First-principles data

monoclinic zirconium oxide (P21/c), C_O center, 3-fold Zr-coordinated O site, mean distance 2.09 Å, total magnetic moment 1 μB for q = +3 and 2 μB for q = +2 by DD-r²SCAN (remark: it has rearranged away from the named sites; one charge is never the lowest (negative U); the spin is unsure; such values missed their lab check) -> relaxation energy (charge +3, from the geometry of charge +2) 2.08 eV
monoclinic hafnium dioxide, Nb_Hf-F_i, charge +1, spin 1/2, about C1 symmetry, nucleus: Hf with 7 O at 2.04 to 2.24 Å, 4.23 Å from the atom with the most spin by HSE06 hybrid DFT (remark: the isotropic part lacks core polarization) -> isotropic ¹⁷⁷Hf hyperfine coupling a 10.4 MHz, axial ¹⁷⁷Hf hyperfine coupling b (A∥ = a + 2b) 2.37 MHz
β-Si3N4 (0001) surface without adsorbates, surface N atom (bonded to 2 Si, and to Al of the adsorbate; 0.3 Å below the adsorbate-free surface's top heavy atom) beside intact adsorbed AlMe2(OiPr), 0.67 nm⁻² coverage by r²SCAN ΔSCF on r²SCAN+rVV10 geometries (remark: its lab check passed, but had no case like this; the surface is metastable, as it has a lower form; at best metastable, as a reacted form is lower) -> core-level N 1s binding energy (from the vacuum level of the adsorbate-free surface, calibrated to one measured line) 402.74 eV, core-level N 1s binding-energy shift (relative to the substrate's own line) 0.10 eV, initial-state part of the N 1s shift (relative to the substrate's own line) -0.04 eV, final-state (screening) part of the N 1s shift (relative to the substrate's own line) 0.14 eV
Ga-Zn-O in the amorphous phase (Ga:Zn at. ratio 1:5), O atom (neighbours Zn at 1.91 Å (which has 4 O), Zn at 1.95 Å (4 O), Zn at 2.00 Å (4 O), Ga at 2.08 Å (5 O)), defect-free, melt-quenched sample 1, broadened by 1 eV, energy scale aligned to the experimental peak of ZnO by r²SCAN with a full core hole (remark: not checked against measurements; a learned potential made the glass) -> peak cross-section of the O K-edge absorption (1st of 2 peaks) 1.13 Mb, peak cross-section of the O K-edge absorption (2nd of 2 peaks) 0.92 Mb
Nb on Zr's site in amorphous Zr41Si11N48, mean over sites by RPBE on r²SCAN geometries (remark: not checked against measurements; a learned potential made the glass; the electronic state varies in some hops; sites were chosen for an easy hop of the host's atom) -> activation energy of the vacancy hop relative to Zr's own (barrier difference less binding) 0.01 eV
product complex of the gas-phase silylation Ir(cod)Cp + SiH4 → Ir(SiH3)(cod) + CpH, singlet; cod: 1,5-cyclooctadiene by ωB97X-D3(BJ) -> H-C distance (bond that the reaction forms) 1.10 Å, H-C Mayer bond order (bond that the reaction forms) 0.95
scandium (Sc) (P63/mmc), cleavage on the (0001) plane, split where the atomic layer spacing is 2.59 Å by r2SCAN meta-GGA (remark: a lower, probably false magnetic state was set aside) -> rigid separation energy (at a rigid opening of 0.15 Å) 0.037 J/m², rigid separation energy (at a rigid opening of 0.3 Å) 0.128 J/m², rigid separation energy (at a rigid opening of 0.45 Å) 0.247 J/m², rigid separation energy (at a rigid opening of 0.6 Å) 0.385 J/m², rigid separation energy (at a rigid opening of 0.8 Å) 0.599 J/m², rigid separation energy (at a rigid opening of 0.95 Å) 0.770 J/m²
Ga–O bond scission in GaF2(H2O)-OGa(OH)2(H2O), a molecular model of Ga2O3, via acidic hydrolysis with H3O⁺ in water, hydrolytic pathway, 1 M etchant, 3 added explicit waters by ωB97M-V/SMD//B3LYP-D4 (remark: this method missed its lab check; the metal has fewer neighbors than in many solids, so may react far more easily than its film; the metal may hold too few waters; ωB97M-V's barriers on metals are below measured ones; forms with a further bridge, which can be much lower, were left out) -> gas-phase electronic part of the Gibbs energy barrier at 25 °C 68.8 kJ/mol, continuum solvation part of the Gibbs energy barrier at 25 °C -27.5 kJ/mol, zero-point part of the Gibbs energy barrier at 25 °C 1.9 kJ/mol, thermal enthalpy part of the Gibbs energy barrier at 25 °C -4.7 kJ/mol, entropic (-TΔS) part of the Gibbs energy barrier at 25 °C 9.7 kJ/mol
an extra Ir atom in amorphous Zn2SiO4, charge -1, Fermi level at mid-gap, mean over cells' lowest sites by r²SCAN+rVV10 on r²SCAN geometries (remark: not checked against measurements; a learned potential made the glass) -> solution energy (against bulk Ir) 4.05 eV, solution energy (against a free Ir atom) -3.53 eV
bare (10-10)-oriented GaN surface, ordered monolayer of the phosphonic acid C12H11O3P (R-PO(OH)2 → RPO3H* + H*, R = biphenyl-4-yl, H* on a surface anion), grafting density 4.06 molecules/nm², 2 per simulation cell by BEEF-vdW on rev-vdW-DF2 geometries (remark: not checked against measurements; protons moved, so the layer isn't quite the equation's product) -> reaction energy per molecule (from the uncoated surface and the gas, negative if favourable) -4.44 eV
polar orthorhombic (Pca21) ZrO2 with La on 6.25% of the cation sites and compensating vacancies on 1.56% of the O sites, (001) film at 0% biaxial strain, one quasi-random Zr30La2O63 cell, uniform polarization reversal through the tetragonal structure by GGA-PBEsol (remark: the same calculation in r2SCAN+rVV10 missed its lab check; real films switch at far lower fields) -> intrinsic coercive field from the path's steepest slope (forward) 6.6 MV/cm, intrinsic coercive field from the path's steepest slope (backward) 3.0 MV/cm
α-cristobalite SiO2(101) surface with 4.9 single silanol groups per nm², band of the torsion of CH3 bonded to N (mixed with the skeletal bend at N bonded to two C and Si; one mode per cell) at the reacting site after the step Hf-O-H* + SiH(NMe2)3 → Hf-O-SiH(NMe2)2* + HNMe2 (earlier: HfCl4 binds at O-H and loses Cl as HCl, then H2O replaces the grafted group's Cl with OH, releasing HCl (three times)), in-plane cell area of 1.6 nm² by GGA-PBEsol (remark: not checked against measurements; the product may have lower forms; rough, from few k-points) -> infrared intensity (per cell, summed over both in-plane directions) 7.8 km/mol
La/Nb co-substituted HfO2 (monoclinic, P21/c) with cation fractions of 6.25% and 6.25%, respectively, film constrained in plane to the (001) net of the polar phase, biaxially strained by -2%, own lowest-energy orientation, alloy modeled by one Hf28La2Nb2O64 SQS by HSE06 on r²SCAN+rVV10 geometries (remark: not checked against measurements) -> energy relative to the polar Pca21 film -34.7 meV per formula unit
aluminum-doped antipolar orthorhombic Pbca ZrO2 with 6.25% of cation sites taken by Al, 1.56% of O sites vacant for charge compensation and dopants filling consecutive adjacent cation planes normal to the polar-phase c axis, σ = 0, Zr30Al2O63 supercell by GGA-PBEsol (remark: not checked against measurements) -> energy relative to the polar Pca21 phase 1.9 meV per formula unit
Hf on Al's site in a stack of amorphous Al2O3 between Mo(110) electrodes with 6.2 more O per nm², 2.3 Å from the electrode's outer plane at interface 1, at a site bonded to 5 O, 8.9×10¹³ per cm² by LAK (remark: one site in one model; only its sign was checked against measurements) -> shift of the electron barrier (positive if the effective work function rises) -0.08 eV
I-loss step SiH2I* → SiH2* + I* on the ScSi(010) slab (Sc/Si-terminated, bulk cell edges c < a < b) by harmonic transition-state theory on RPBE//rev-vdW-DF2 -> log10 of the backward rate constant in s⁻¹ (300 °C, per site at unit coverages) 4.3
bare copper (111) substrate, band of the symmetric Si-C stretch of CH3 bonded to Si (one mode per cell) at the reacting site after the step SiMe3(NMe2) → SiMe3* + NMe2*, in-plane cell area of 0.9 nm² by rev-vdW-DF2 (remark: such values missed their lab check in r2SCAN+rVV10; the product may have lower forms) -> harmonic wavenumber 592 cm-1
rutile titania, Al_Ti-H_i, charge 0, atom: O with 1 H at 0.98 Å, 1 Al at 1.95 Å and 2 Ti at 2.15 to 2.16 Å, 1.0 Å from the defect by r2SCAN meta-GGA -> Bader charge of O (ground state) -1.39 e, change in the Bader charge of O (from the perfect crystal) -0.22 e
homogeneous gas reaction in which Ni(CH2CHCH2)2 and SiCl(CH3)3 swap ligands to yield Ni(CH2CHCH2)Cl and Si(CH2CHCH2)(CH3)3 by transition-state theory with Eckart tunneling on PBE0-D3(BJ)//ωB97X-D3(BJ) (remark: not checked against measurements) -> log10 of the rate constant in cm³ molecule⁻¹ s⁻¹ (100 °C, high-pressure limit) -31.1, log10 of the rate constant in cm³ molecule⁻¹ s⁻¹ (200 °C, high-pressure limit) -27.7, log10 of the rate constant in cm³ molecule⁻¹ s⁻¹ (300 °C, high-pressure limit) -25.5, log10 of the rate constant in cm³ molecule⁻¹ s⁻¹ (400 °C, high-pressure limit) -23.9
ferroelectric orthorhombic (Pca2_1) Hf0.5Zr0.5O2(001) sandwiched between RuAl(110) electrodes under short-circuit conditions, 8 cation monolayers, ordered alloy, CsCl-type RuAl adapted to the film's in-plane lattice, sharp single-domain model, polarization taken relative to cubic fluorite, top interface with 1/2 additional N per outermost cation, polarization pointing from the bottom interface toward the top by spin-polarized r²SCAN+rVV10 on geometries relaxed without spin (remark: not checked against measurements; includes any change in the interface's reconstruction) -> energy change from the stoichiometric interface (relative to N2 at 0 K, uncorrected) -1.42 eV per N added
gaseous AlF3(OMe2), name: (dimethyl ether)trifluoroaluminium by G0W0@ωB97X-D3(BJ)//ωB97X-D3(BJ) -> binding energy of occupied level 1 (counted from the highest, with levels of like energy grouped) 12.9 eV
SiH(CH3)2(OH) + H2O → SiH(CH3)(OH)2 + CH4 (gas-phase protonolysis) by ωB97M-V//ωB97X-D3(BJ) (remark: this method missed its lab check on activation energies) -> activation enthalpy at 298 K (from separated reactants, singlet path) 161.4 kJ/mol
amorphous InGaZnO4 (cooled at 3 K/ps), Zn atom (bonded to 5 O; 3.53 Å from the defect) at an O vacancy holding one H (charge +1; as H on metal; the missing O was bonded to 2 In and 2 Zn; nearest metals Zn at 1.9 Å, In at 2.0 Å, Zn at 2.3 Å, In at 2.4 Å and Ga at 3.4 Å) by r2SCAN meta-GGA (remark: such values missed their lab check; a learned potential made the glass) -> quadrupole coupling C_Q of ⁶⁷Zn 17.8 MHz, field-gradient asymmetry η 0.51
the reaction Ti(CH3)2Cp2* → Ti(CH2)(CH3)Cp2* + H* on Si/Ti-terminated C54-TiSi2(131) (axes a < b < c) by optB88-vdW//rev-vdW-DF2 (remark: this method puts whole depositions too far uphill; an adsorbate's ring lies on the surface, and has nearly left its metal) -> reaction energy (each species adsorbed separately) 0.08 eV
a single H adatom on monolayer 1T-HfSe2 by HSE06//r²SCAN+rVV10 (remark: the same calculation in r2SCAN+rVV10 missed its lab check on barriers; the program warned about an electronic state; may depend on the cell and k-mesh) -> hopping diffusion barrier in the easiest direction 0.284 eV
In-Ga-O in the amorphous phase (In:Ga at. ratio 1:2), O atom (neighbours Ga at 1.89 Å (which has 5 O), Ga at 2.07 Å (5 O), In at 2.09 Å (5 O), In at 2.22 Å (6 O); 3.97 Å from the defect) at an O vacancy (charge +2; the missing O was bonded to 2 In and 1 Ga; nearest metals Ga at 2.1 Å, In at 2.4 Å, In at 2.7 Å, Ga at 3.0 Å and Ga at 3.4 Å), broadening of 1 eV, energy axis shifted so the ZnO peak matches experiment by r²SCAN with half a core hole (remark: such values missed their lab check; a learned potential made the glass) -> onset of the O K-edge absorption (where the cross-section reaches 0.25 Mb) 531.65 eV, centroid of the O K-edge absorption (over 528 to 548 eV) 539.44 eV, peak energy of the O K-edge absorption (1st of 3 peaks) 534.8 eV, peak energy of the O K-edge absorption (2nd of 3 peaks) 542.3 eV, peak energy of the O K-edge absorption (3rd of 3 peaks) 546.7 eV
purple gold (AuAl2) (Fm-3m), Br_i center, HBr/H2 atmosphere at 1 bar per gas, in the absence of compound formation by PBEsol on rescaled r²SCAN geometries (remark: not checked against measurements; the lowest interstitial has a host atom off its site, which may take a high barrier to reach; in the undisturbed crystal it would dissolve less, bind to vacancies much more strongly and perhaps move faster) -> log10 of the solubility in Br atoms per host atom (100 °C) -49.2, log10 of the solubility in Br atoms per host atom (400 °C) -29.1, log10 of the solubility in Br atoms per host atom (800 °C) -19.7
isolated Ag atom adsorbed at the B-type ledge of Ir(111) (triangular microfacet geometry) by GGA-PBEsol (remark: the same calculation in r2SCAN+rVV10 missed its lab check on barriers) -> hopping barrier on the upper terrace 0.119 eV, hopping barrier along the step's foot 0.462 eV, barrier for descending the step by a hop, from its upper edge 0.352 eV, Ehrlich-Schwoebel barrier by a hop (descent saddle less terrace saddle) 0.190 eV
a-InGaZnO (In:Ga:Zn = 2:1:2), O atom (bonded to 2 In and 2 Ga; 2.84 Å from the defect) at an O vacancy holding two H (charge 0; as two H on metals; the missing O was bonded to 2 In and 1 Zn; nearest metals Zn at 2.0 Å, In at 2.1 Å, Zn at 2.9 Å, In at 3.1 Å and Zn at 3.4 Å) by HSE06 on r²SCAN geometries (remark: such values missed their lab check; a learned potential made the glass; includes a lasting rearrangement of the glass) -> quadrupole coupling C_Q of ¹⁷O 2.15 MHz
zinc-blende GaSb (F-43m), Be on Ga's site next to interstitial H, in its lowest form at each charge by r2SCAN meta-GGA (remark: not checked against measurements) -> lowest principal value of the elastic dipole (positive if it expands the crystal) (charge 0) -1.3 eV, middle principal value of the elastic dipole (positive if it expands the crystal) (charge 0) -1.3 eV, highest principal value of the elastic dipole (positive if it expands the crystal) (charge 0) 0.8 eV
surface reaction SiH4_ad → SiH3_ad + H_ad on Si-terminated NiSi2(111) in the presence of 13.0 coadsorbed Ni per nm², in-plane cell area 1.15 nm² by optB88-vdW//rev-vdW-DF2 (remark: the same calculation in rev-vdW-DF2 missed its lab check on clean surfaces' barriers; it binds differently on the clean surface) -> energy of the transition state less that on the clean surface, both relative to the gas -1.87 eV
the reaction SiH3N(CH3)2* → N(CH3)2* + SiH3* on Co/Si-terminated CoSi(100) precovered with 3.4 N(CH3)2 per nm², 1.17 nm² cell by harmonic transition-state theory on r²SCAN+rVV10//rev-vdW-DF2 (remark: the same calculation in rev-vdW-DF2 missed its lab check on clean surfaces' barriers; the barrier may be too high, as the path starts above the reactants' lowest state; the slab's lower magnetic state isn't used; may be too fast, as any rise to the separated fragments isn't counted) -> log10 of the reaction probability per collision from the gas (300 °C, if the layer doesn't block it) -7.0